| crystal | space group | functional | elastic shear modulus [GPa] | elastic modulus (E) [GPa] |
|---|---|---|---|---|
| VHf24Ge15 | Imm2 | GGA-PBEsol | 88 | 219 |